crystal & system & theory & remark & threshold recoil energy [eV] & minimum recoil energy for ejection over the removal energy at frozen geometry \\
\hline
Si(111), with one H on each top Si atom, then modified (added H: 1.7 per nm²) & recoil ejection of SiH from the surface, center-of-mass impulse on SiH along the outward normal, with its Si atom 1.50 Å below the highest atom and 3 Si-Si bonds to the substrate, cell area 1.15 nm², T = 0 K & r2SCAN molecular dynamics & this method missed its lab check on differences between elements' cohesive energies & 9.64 & 1.33 \\